Computed values

Compound & Case & Method & Remark & Charge-state transition level (+1/-1) under the CBM [eV] \\
\hline
F_O defect in amorphous InGaZnO4 & at an O site originally bonded to Ga at 1.89 Å, Ga at 1.89 Å, In at 2.20 Å & HISS & a learned potential made the glass; not checked against measurements; one site in one model; one of its charges may have a lower form; includes a lasting rearrangement of the glass & -0.43 \\